Calculated properties

| Formula | Functional | Remark | ε∞ | εs |
|---|---|---|---|---|
| amorphous SiCaOx (Si:Ca = 87:13) | r²SCAN+rVV10 | a learned potential made the glass | 2.25 | 4.83 |
| amorphous Si41Na32Al27 oxide | r²SCAN+rVV10 | a learned potential made the glass | 2.26 | 6.44 |
| amorphous Hf64Sc36 oxide | r²SCAN+rVV10 | a learned potential made the glass | 4.34 | 21.0 |
| amorphous Al-La-O-N (cation ratio Al:La = 58:42, N/(N+O) = 0.47) | r²SCAN+rVV10 | a learned potential made the glass | 4.52 | 19.0 |
| amorphous In92Zn8 oxide | r²SCAN+rVV10 | a learned potential made the glass | 4.58 | 16.9 |
| amorphous indium tin zinc oxide (In0.52Sn0.28Zn0.2O1.54) | r²SCAN+rVV10 | a learned potential made the glass | 4.38 | 15.6 |
| amorphous TaGaOx (Ta:Ga = 58:42) | r²SCAN+rVV10 | a learned potential made the glass | 3.90 | 16.0 |
| amorphous SiBLiOx (Si:B:Li = 79:11:10) | r²SCAN+rVV10 | a learned potential made the glass | 2.15 | 4.10 |